| compound | symmetry | functional | formation energy per atom [eV atom⁻¹] |
|---|---|---|---|
| SnSi5C6 | P-4m2, tetragonal | r2SCAN | -0.1 |
| Mg4Sc5Ni | P4/mmm, tetragonal | HSE06 | -0.1 |